{"formula": "GeSi3C4", "sg": "P-4m2", "case": "carriers: electrons", "xc": "PBEsol, with the gap widened to HSE06's", "electronic permittivity with the gap widened to HSE06's": 6.6, "static permittivity with the gap widened to HSE06's": 9.9}